Calculated properties

AM05 run on PdKRbBr4 [Pmmm, #47] finished: theoretical largest gap near EF = 1.764 eV, theoretical E_gap (HOMO-LUMO) = 1.190 eV
HSE run on NbZrN [P4/nmm, #129] (remark: doubtful: it includes the strain energy of another functional's geometry) finished: heat of formation = -1.22 eV per atom
HSE run on InTlF3 [C2/m, #12], (010) face, slab thickness = 8.7 Å finished: theoretical band gap = 3.16 eV
GGA-PBEsol run on Cd2MgSe3 [P-3m1, #164], (10-10) face, slab thickness = 10.3 Å finished: surface energy γ = 0.73 J m-2
SCAN0 run on Fr3TeSe [P3, #143] finished: theoretical largest gap near EF = 2.758 eV, theoretical E_gap (HOMO-LUMO) = 2.758 eV
r²SCAN run on CoAsS [P213, #198] finished: unit-cell edge length a = 5.557 Å; vs measured: a = 5.61 Å (cobaltite)
r²SCAN run on ZnRb2Ge [Cmcm, #63], (010) face, slab thickness = 7.8 Å finished: surface energy γ = 0.36 J m-2
r²SCAN run on Al3Ga2N5 [R3m, #160], neutral Ga vacancy (site 1 of 2), supercell of 40 atoms finished: mean outward NN displacement Δr around the defect = 0.179 Å, largest displacement of a host atom = 0.242 Å
HSE run on ZnCd5S2Se4 [Cm, #8], neutral Zn self-interstitial, supercell of 36 atoms finished: theoretical largest gap near EF = 0.923 eV, theoretical E_gap (HOMO-LUMO) = 0.083 eV
GGA-PBEsol run on MgCaS2 [Cmcm, #63], (001) face, slab thickness = 16.4 Å finished: surface energy γ = 0.36 J m-2
GGA-PBEsol run on ZnNi4Sc5 [P4/mmm, #123], (110) face, slab thickness = 6.7 Å finished: surface energy γ = 1.49 J m-2
r²SCAN run on delafossite GaAgO2 [R-3m, #166], W on the Ga site, sublattice concentration 1/7 finished: unit-cell edge length a = 3.019 Å, cell length c = 18.90 Å, mean dopant-site bond length (CN = 6) = 2.054 Å, volumetric strain based on volume per atom = 3.360 %
GGA-PBEsol run on GaZnSr [Imm2, #44], (100) face, slab thickness = 6.9 Å finished: theoretical band gap = 0.00 eV
HSE run on Y2Te3 [Fddd, #70], (100) face, slab thickness = 8.6 Å finished: theoretical minimum direct band gap = 1.570 eV
r²SCAN run on VMoO5 [Cm], (010) surface, 3.7 Å film finished: largest single-site spin moment (m_max) = 0.717 μ_B
r²SCAN run on Al4CuNiRu2 [I4mm, #107], (100) face, slab thickness = 8.0 Å finished: WF = 4.92 eV
GGA-PBEsol run on Zn2Hg2CdSe5 [Imm2, #44], (100) face, slab thickness = 8.3 Å finished: theoretical minimum direct band gap = 0.865 eV
PET-MAD-S 1.6 (machine-learned potential) run on BiSn3Cu2Au2 [P3m1, #156] finished: heat of formation = -0.04 eV per atom
r²SCAN run on Zn3Pd2PtMg3 [P-62m, #189], neutral Zn antisite on the Pd site, supercell of 27 atoms finished: mean outward NN displacement Δr around the defect = 0.002 Å, largest displacement of a host atom = 0.099 Å
r²SCAN run on InZn6Cu6 [C2/m, #12] finished: unit-cell edge length a = 9.749 Å, cell length b = 8.540 Å, cell length c = 4.929 Å
GGA-PBEsol run on Au2Cu3InSn6 [R-3], (11-20) surface, 3.7 Å film finished: WF = 4.37 eV
r²SCAN+D3(BJ) run on BiSb2Te4 [R-3m] finished: heat of formation = -0.10 eV per atom
r²SCAN run on AlZnBa4 [P4/mmm, #123], neutral Al antisite on the Zn site, supercell size: 24 atoms, reference: pure elements finished: energy of formation = 0.04 eV
LDA run on AlZr3S [Cmcm, #63], Pb on the Zr site (15-fold site), sublattice concentration 1/18 (remark: doubtful: it includes the strain energy of another functional's geometry) finished: ΔE_sub = 2.17 eV